With transition-state theory on r²SCAN+rVV10, we obtain for the etch step (*O)SiF3 + CH3F(g) → *OCH3 + SiF4(g) (CH3F breaking the last Si-O back bond; once the site has reacted with 2 HF) on a-SiO₂ surface at a coverage of 4.1 F nm⁻² (initial d(Si-F) = 1.56, 1.57, 1.57 Å and d(Si-O) = 1.60 Å at the reacting Si, 1.60 Å bond broken, cell area 1.45 nm²) (remark: this method missed its lab check on barriers; one patch of a glass that a learned potential made; one site of one small amorphous model; the surface is metastable, as it has a lower form) a base-10 logarithm of the reaction rate in s⁻¹ per unoccupied site, starting from the gaseous reactant at 1 Torr and 25 °C of -38.9, a base-10 logarithm of the reaction rate in s⁻¹ per unoccupied site, starting from the gaseous reactant at 1 Torr and 250 °C of -21.9, a base-10 logarithm of the reaction rate in s⁻¹ per unoccupied site, starting from the gaseous reactant at 1 Torr and 600 °C of -12.5, a log10 k (k in s⁻¹, reaction from the adsorbed state, 25 °C) of -34.5, a log10 k (k in s⁻¹, reaction from the adsorbed state, 250 °C) of -15.4 and a log10 k (k in s⁻¹, reaction from the adsorbed state, 600 °C) of -5.1.